Calculations on BaRh₂Zn₂ (space group I4/mmm, No. 139) with r2SCAN yield a bare conduction-electron plasma energy Ep of 3.57 eV, a smallest principal Drude plasma energy ħω_p of 3.04 eV, a lowest plasmon energy ħω_pl of 10.33 eV, a fraction of incident sunlight absorbed by an opaque specimen of 47 %, a fraction of daylight transmitted by a 10-nm-thick film of 29 % and a width of the energy range where the principal components of Re ε differ in sign of 0.00 eV.
Calculations on Y₆SiSe₂S₃ (space group C2/m, No. 12) with r2SCAN yield a bare conduction-electron plasma energy Ep of 4.25 eV, a smallest principal Drude plasma energy ħω_p of 3.98 eV, a lowest plasmon energy ħω_pl of 1.91 eV, a photon-energy span of the clear window above the plasmon of 0.00 eV, a fraction of incident sunlight absorbed by an opaque specimen of 46 % and a fraction of daylight transmitted by a 10-nm-thick film of 66 %.
With r²SCAN+rVV10, we obtain for Ti₂CBi (space group Pmmn, No. 59) a bare conduction-electron plasma energy Ep of 3.34 eV, a smallest principal Drude plasma energy ħω_p of 1.48 eV, a lowest plasmon energy ħω_pl of 15.62 eV, a fraction of incident sunlight absorbed by an opaque specimen of 48 %, a fraction of daylight transmitted by a 10-nm-thick film of 26 % and a width of the energy range where the principal components of Re ε differ in sign of 0.10 eV.
With r2SCAN, we obtain for Ta₂Ru₅B₂P (space group P4/mbm, No. 127) a bare conduction-electron plasma energy Ep of 3.31 eV, a smallest principal Drude plasma energy ħω_p of 1.98 eV, a fraction of incident sunlight absorbed by an opaque specimen of 47 %, a fraction of daylight transmitted by a 10-nm-thick film of 16 %, a width of the energy range where the principal components of Re ε differ in sign of 0.09 eV and a mean imaginary part of the interband dielectric function from 800 to 2500 nm of 15.